Computed values

harmonic transition-state theory on RPBE//rev-vdW-DF2 gives the reaction Al(CH3)3* → Al(CH3)2* + CH3* on Ru(0001) precovered with 13.8 Al per nm² (1.02 nm² cell) (remark: the surface itself rearranges; may be too fast, as any rise to the separated fragments isn't counted) a log10 of the reaction probability per incident gas molecule at 300 °C of -7.1.

harmonic transition-state theory on rev-vdW-DF2 gives the reaction RhCp(CO)2* → RhCp(CO)* + CO* on Rh(111) precovered with 1.3 (Cp) per nm² (1.57 nm² surface supercell) (remark: this method missed its lab check on clean surfaces' barriers; may be too fast, as any rise to the separated fragments isn't counted) a common logarithm of the reaction probability per surface collision from the gas phase at 300 °C, layer blocking not included of 0.0.

harmonic transition-state theory on r²SCAN+rVV10//rev-vdW-DF2 gives the decomposition of surface-bound CH3OH to surface-bound CH2OH and H on Mo(110) with 10.7 coadsorbed F atoms per nm² (1.12 nm² surface supercell) (remark: the same calculation in rev-vdW-DF2 missed its lab check on clean surfaces' barriers; the layer has a lower arrangement that the search missed; the barrier may be too high, as the path starts above the reactants' lowest state; counts from the reactant's rearranged layer; the top may be too high, as its layer is in a higher form than the reactant's; any barrier to entering the layer is left out) a common logarithm of the reaction probability per surface collision from the gas phase at 300 °C, layer blocking not included of -2.2.

harmonic transition-state theory on r²SCAN+rVV10//rev-vdW-DF2 predicts that the reaction Ir(EtCp)(cod)* → Ir(cod)* + (EtCp)* on Ir(111) precovered with 3.7 NH per nm² (1.61 nm² cell, cod: 1,5-cyclooctadiene) (remark: the same calculation in rev-vdW-DF2 missed its lab check on clean surfaces' barriers; the search may have missed a lower arrangement of the layer; any barrier to entering the layer is left out; the saddle is mainly another motion than the bond's breaking; may be too fast, as any rise to the separated fragments isn't counted) has a common logarithm of the reaction probability per surface collision from the gas phase at 300 °C, layer blocking not included of -4.4.